formula	system	method	remark	longest Ru-C bond length in the adsorbate [Å]
Ru(acac)2(CO)2 adsorbed on Ru(0001) precovered with 4.4 C2H5 per nm²	1.59 nm² cell, acac: acetylacetonate	rev-vdW-DF2	the layer rearranges into a higher form than its reference, and a lower one may exist; the search may have missed a lower arrangement of the layer	2.10